Crystal, System, Functional, Isotropic ¹³C hyperfine coupling constant [MHz], Axial component b of the carbon-13 hyperfine tensor (A∥ = a + 2b) [MHz], net unpaired spin inside the atomic Voronoi polyhedron [electrons]
cubic diamond (C), "Pt_C center, charge +1, spin 1/2, about C3v symmetry, nucleus: C with 4 C at 1.52 to 1.55 Å, 5.45 Å from the atom with the most spin, mean of 3 alike", DD-PBE0 on HSE06 geometries, 10.8, 1.36, 0.010